Simulation summary

crystal, case, functional, remark, carbon 1s ionisation energy referred to the adsorbate-free surface's vacuum level after calibration against a single measured line [eV]
(101) surface of α-cristobalite SiO2 with a single-silanol density of 4.9 nm⁻², "C atom (in a molecule with no bond to the surface; bonded to 2 O and C) of intact adsorbed EtCOOH, coverage 0.61 per nm²", PBEsol ΔSCF on r²SCAN+rVV10 geometries, "its lab check passed, but had no case like this", 294.72